DFT results

When the band of the bend of OH bonded to Si (one mode per cell) at the reacting site after the step O-H* + SiPh(OMe)3 → O-SiPh(OMe)2* + MeOH on amorphous SiO<sub>2</sub> surface model (OH coverage = 4.1 nm⁻²) (slab model with a cell area of 1.5 nm²) is calculated with r2SCAN+rVV10 (remark: one small patch, and a learned potential made the glass; the product may have lower forms), the contribution of the assigned motion to the band is 71 %.